When F replacing O (FO) (site 2 of 3) in Cu2 O5 Sr3 (space group Immm) (1 in 25) is calculated with HISS, the density of states within about 0.4 eV of the Fermi energy is 0.138 states/eV per atom.
We ran v2-sregTM on C substituting for O in Y2BiO2 (space group I4/mmm) (1 in 10) and found that its density of states within about 0.4 eV of the Fermi energy is 0.308 states/eV per atom.
We ran r²SCAN on a neutral Ta-on-V antisite in TaVAl (space group Imma) (36-atom cell) and found that its density of states within about 0.4 eV of the Fermi energy is 0.739 states/eV per atom.
When Sn substituting for In in SrPtIn (space group P31m) (1 in 9) is calculated with r2SCAN+SOC, the density of states within about 0.4 eV of the Fermi energy is 0.476 states/eV per atom.
We ran HSEsol on Ga1 Ir3 La2 (space group R-3m) and found that its density of states within about 0.4 eV of the Fermi energy is 0.390 states/eV per atom.
When a neutral missing Ir atom (VIr) in Ca1 Ga1 Ir2 Y1 (space group C2) (35-atom cell) is calculated with GGA-PBEsol, the density of states within about 0.4 eV of the Fermi energy is 0.520 states/eV per atom.
When Al1 Ca1 Pd1 Si2 (space group I-4m2) is calculated with r2SCAN+SOC, the density of states within about 0.4 eV of the Fermi energy is 0.200 states/eV per atom.
We ran GGA-PBEsol on Zn replacing Mg (ZnMg) (site 1 of 2) in Ag1 Mg3 Pt12 (space group P4/mmm) (1 in 6) and found that its density of states within about 0.4 eV of the Fermi energy is 0.765 states/eV per atom.
We ran r2SCAN-L on Pd7In (space group Fm-3m) and found that its density of states within about 0.4 eV of the Fermi energy is 1.187 states/eV per atom.
We ran rev-vdW-DF2 on Y replacing Hf (YHf) in Hf2 Se4 Te2 Ti1 (space group C2/m) (1 in 6) and found that its density of states within about 0.4 eV of the Fermi energy is 0.287 states/eV per atom.
We ran HISS on TaVSi2As2 (space group P4mm) and found that its density of states within about 0.4 eV of the Fermi energy is 0.151 states/eV per atom.
When O6 Pb2 Re1 Zn1 (space group I4/m) is calculated with MS-PBEl, the density of states within about 0.4 eV of the Fermi energy is 0.337 states/eV per atom, the DOS spin polarization near EF is 60.38 % and the maximum local spin moment is 0.818 Bohr magnetons.
We ran r²SCAN on Ag1 Sn1 Y2 (space group P4/mmm) and found that its density of states within about 0.4 eV of the Fermi energy is 0.715 states/eV per atom.
We ran HISS on Ni3 Rh1 Ta2 (space group Amm2) and found that its density of states within about 0.4 eV of the Fermi energy is 0.281 states/eV per atom.
We ran HSE on V substituting for Ga in Ti2GaC MAX phase (space group P63/mmc) (25% V) and found that its density of states within about 0.4 eV of the Fermi energy is 0.363 states/eV per atom.
When TiTaRu2 (space group Cmmm) is calculated with SCAN+rVV10, the density of states within about 0.4 eV of the Fermi energy is 0.973 states/eV per atom.